{"formula": "SiMe2(NMe2)2 adsorbed on bare bixbyite In2O3(111)", "case": "coverage 0.56 per nm², intact", "xc": "HSE06-D3//r2SCAN+rVV10", "remark": "not checked against measurements", "adsorption energy (negative if bound) [eV]": -1.82}
{"formula": "OH on the bare rhodium (111) surface", "case": "molecular adsorbate, areal density 1.01 nm⁻²", "xc": "r2SCAN+rVV10", "remark": "this method missed its lab check", "adsorption energy (negative if bound) [eV]": -3.10}
{"formula": "EtSH adsorbed on α-cristobalite SiO2(101) with 4.9 single silanols per nm²", "case": "molecular adsorbate, areal density 0.61 nm⁻²", "xc": "HSE06-D3//r2SCAN+rVV10", "remark": "the same calculation in r2SCAN+rVV10 missed its lab check", "adsorption energy (negative if bound) [eV]": -0.67}
{"formula": "AsH3 on the bare tungsten (110) surface", "case": "molecular adsorbate, areal density 0.88 nm⁻²", "xc": "rev-vdW-DF2", "remark": "the same calculation in r2SCAN+rVV10 missed its lab check; at best metastable, as a reacted form is lower in r2SCAN+rVV10", "adsorption energy (negative if bound) [eV]": -1.08}
{"formula": "pyridine adsorbed on Si0.5Ge0.5(100), with OH on each dimer's Si and H on its Ge, on alternate sides of the row", "case": "molecular adsorbate, areal density 0.82 nm⁻²", "xc": "ωB97M-V//r2SCAN+rVV10", "remark": "not checked against measurements; one random arrangement of the alloy", "adsorption energy (negative if bound) [eV]": -0.76}
{"formula": "SiBr2 adsorbed on Si-terminated C49-TiSi2(021) (axes a < c < b)", "xc": "RPBE//rev-vdW-DF2", "remark": "the same calculation in rev-vdW-DF2 missed its lab check; some starts fell apart, so it may be short-lived", "adsorption energy (negative if bound) [eV]": -1.46, "formation energy (against HBr(g), SiH4(g) and H2(g)) [eV]": -1.60}
{"formula": "Si2H6 on fluorinated monoclinic ZrO2(-111) with 18.0 F/nm²", "case": "molecular adsorbate, areal density 0.75 nm⁻²", "xc": "RPBE-D3//r2SCAN+rVV10", "remark": "not checked against measurements; the surface is metastable, as it has a lower form", "adsorption energy (negative if bound) [eV]": -0.30}
{"formula": "O3 adsorbed on the hydroxylated (10-10) surface of wurtzite ZnO carrying 3.0 terminal OH, 3.0 bridging OH and 3.0 H2O per nm²", "case": "molecular adsorbate, areal density 0.75 nm⁻²", "xc": "RPBE-D3//r2SCAN+rVV10", "remark": "not checked against measurements; the gap nearly closes, so it's sensitive to the cell and method", "adsorption energy (negative if bound) [eV]": -0.24}
{"formula": "SiI4 adsorbed on clean Ge(100)-(2×2), primitive cell, buckled dimers", "case": "molecular adsorbate, areal density 0.78 nm⁻²", "xc": "rev-vdW-DF2//r2SCAN+rVV10", "remark": "the same calculation in r2SCAN+rVV10 missed its lab check; partly dissociated, with a bond stretched by over 18%; at best metastable, as a reacted form is lower in r2SCAN+rVV10", "adsorption energy (negative if bound) [eV]": -1.69}
{"formula": "ZrCp(NMe2)3 adsorbed on bare AlN(10-10)", "case": "molecular adsorbate, areal density 0.59 nm⁻²", "xc": "r2SCAN+rVV10", "remark": "not checked against measurements; partly dissociated, with a bond stretched by over 18%; at best metastable, as a reacted form is lower in r2SCAN+rVV10", "adsorption energy (negative if bound) [eV]": -4.41}
{"formula": "AsH3 adsorption on clean P4_2/mnm TiO2(110)", "case": "molecular adsorbate, areal density 0.87 nm⁻²", "xc": "r2SCAN+rVV10", "remark": "not checked against measurements; depends on the slab's thickness", "adsorption energy (negative if bound) [eV]": -0.68}
{"formula": "cobalt acetylacetonate, Co(acac)3, on clean Cu(111)", "case": "molecular adsorbate, areal density 0.67 nm⁻²", "xc": "vdW-DF2", "remark": "the same calculation in r2SCAN+rVV10 missed its lab check; partly dissociated, with a bond stretched by over 18%", "adsorption energy (negative if bound) [eV]": -0.66}
{"formula": "diethylzinc on clean Co(0001)", "case": "molecular adsorbate, areal density 0.68 nm⁻²", "xc": "r2SCAN+rVV10", "remark": "this method missed its lab check; at best metastable, as a reacted form is lower in r2SCAN+rVV10", "adsorption energy (negative if bound) [eV]": -1.47}
{"formula": "Ni(dmap)2 adsorbed on Si-terminated NiSi2(111)", "case": "dmap: 1-dimethylamino-2-propoxide", "xc": "RPBE//rev-vdW-DF2", "remark": "the same calculation in rev-vdW-DF2 missed its lab check", "adsorption energy (negative if bound) [eV]": 0.05, "formation energy (against Ni(s), CH4(g), H2O(g), NH3(g) and H2(g)) [eV]": 12.63}
{"formula": "TiCl4 adsorbed on hydroxylated monoclinic HfO2(-111), with 2.3 terminal OH, 2.3 bridging OH and 2.3 H2O per nm²", "case": "molecular adsorbate, areal density 0.76 nm⁻²", "xc": "r2SCAN+rVV10", "remark": "not checked against measurements; partly dissociated, with a bond stretched by over 18%; a bond of the surface opens", "adsorption energy (negative if bound) [eV]": -2.27}
{"formula": "cyclo[CH2CH2CH2CH2CH2] ring adsorbed on Si-terminated PtSi(011) (b < a < c setting)", "xc": "RPBE//rev-vdW-DF2", "remark": "the same calculation in rev-vdW-DF2 missed its lab check", "adsorption energy (negative if bound) [eV]": 0.26, "formation energy (against CH4(g) and H2(g)) [eV]": 4.36}